InAlSe$_{2}$ [#2] by r2SCAN+rVV10 → density of states effective mass for electrons 0.56 m_e, N$_{c}$ at room temperature 1e+19 cm⁻³, energy separation between the two lowest conduction bands 1.22 eV, m$_{h}$ 0.37 m_e, DOS effective mass m*$_{DOS}$ (holes) 0.51 m_e, VB effective density of states at room temperature 9.2e+18 cm⁻³
CrUMoO$_{6}$ [#163] by r2SCAN+U → density of states effective mass for electrons 21 m_e, N$_{c}$ at room temperature 2.5e+21 cm⁻³, splitting between the lowest CB and the next like-spin CB 0.00 eV, opposite-spin CB edge relative to the overall CB minimum 0.15 eV, m$_{h}$ 3.8 m_e, DOS effective mass m*$_{DOS}$ (holes) 3.7 m_e
NaMn6(P3O10)(P2O7)2 [P21/m] by r2SCAN+U → density of states effective mass for electrons 0.50 m_e, N$_{c}$ at room temperature 9e+18 cm⁻³, splitting between the lowest CB and the next like-spin CB 0.00 eV, m$_{h}$ 4.6 m_e, DOS effective mass m*$_{DOS}$ (holes) 5.2 m_e, VB effective density of states at room temperature 2.9e+20 cm⁻³
CsPb$_{2}$MoF$_{8}$ [#2] by r2SCAN+U → density of states effective mass for electrons 0.90 m_e, N$_{c}$ at room temperature 2.1e+19 cm⁻³, splitting between the lowest CB and the next like-spin CB 0.47 eV, DOS effective mass m*$_{DOS}$ (holes) 18 m_e, VB effective density of states at room temperature 1.9e+21 cm⁻³, VB1–VB2 splitting in the spin channel of the VBM 0.12 eV
FrCuAu$_{2}$S$_{2}$ [#12] by r2SCAN+rVV10 → density of states effective mass for electrons 0.41 m_e, N$_{c}$ at room temperature 6.7e+18 cm⁻³, energy separation between the two lowest conduction bands 1.18 eV, m$_{h}$ 0.59 m_e, DOS effective mass m*$_{DOS}$ (holes) 0.65 m_e, VB effective density of states at room temperature 1.3e+19 cm⁻³
CsRb2ZnH5 [I4/mcm] by DFT (r2SCAN) → density of states effective mass for electrons 1.2 m_e, N$_{c}$ at room temperature 3.2e+19 cm⁻³, energy separation between the two lowest conduction bands 0.00 eV, m$_{h}$ 0.98 m_e, DOS effective mass m*$_{DOS}$ (holes) 1.0 m_e, VB effective density of states at room temperature 2.6e+19 cm⁻³
LiCu2O2 [Pnma] by DFT (r2SCAN) → density of states effective mass for electrons 12 m_e, N$_{c}$ at room temperature 1e+21 cm⁻³, splitting between the lowest CB and the next like-spin CB 0.00 eV, m$_{h}$ 2.7 m_e, DOS effective mass m*$_{DOS}$ (holes) 4.2 m_e, VB effective density of states at room temperature 2.1e+20 cm⁻³
SrCeCuSe$_{2}$S [#63] by r2SCAN+rVV10 → density of states effective mass for electrons 0.76 m_e, N$_{c}$ at room temperature 1.7e+19 cm⁻³, splitting between the lowest CB and the next like-spin CB 0.32 eV, DOS effective mass m*$_{DOS}$ (holes) 30 m_e, VB effective density of states at room temperature 4.1e+21 cm⁻³, VB1–VB2 splitting in the spin channel of the VBM 0.00 eV